Simulation summary

| Formula | Symmetry | System | Functional | Remark | Lattice relaxation energy in charge state -2, starting from the relaxed structure of charge state -3 [eV] | S (q = -2, from the q = -3 geometry) | Effective phonon energy ħΩ in charge state -2, along the -2/-3 configuration coordinate [meV] | Lattice relaxation energy in charge state -3, starting from the relaxed structure of charge state -2 [eV] | S (q = -3, from the q = -2 geometry) | Effective phonon energy ħΩ in charge state -3, along the -2/-3 configuration coordinate [meV] |
|---|---|---|---|---|---|---|---|---|---|---|
| monoclinic HfO2 | P21/c | substitutional rhenium impurity at the hafnium site, total magnetization (μB): 1 for q = -2, 0 for q = -3, metastable minimum for q = -2 | HISS | one charge is never the lowest (negative U); such values missed their lab check | 0.98 | 29 | 27 | 0.98 | 27 | 30 |